crystal, system, method, Ge–Cl interatomic distance (central atom to ligand) [angstrom], Ge–I separation [angstrom], Cl-Ge-Cl bond angle [deg], narrowest Cl–Ge–I angle [deg], ∠(Cl–Ge–I)_max [deg]
gaseous GeCl3I, name: trichloroiodogermane, ωB97X-D3(BJ), 2.116, 2.447, 108, 110, 111